{"formula": "tetragonal Th₂P₂SeS", "sg": "P4mm", "case": "1 + 1 superlattice", "xc": "revTPSS", "calculated E_g [eV]": 0.00}
{"formula": "CoNiGe4", "sg": "R-3m", "xc": "PBE", "calculated E_g [eV]": 0.00}
{"formula": "trigonal InAlSbAs", "sg": "P3m1", "case": "3 + 3 superlattice", "xc": "PBEsol", "calculated E_g [eV]": 0.00}
{"formula": "monoclinic ZrSiN₂O", "sg": "Cc", "xc": "GW (G0W0 from PBE)", "calculated E_g [eV]": 4.98}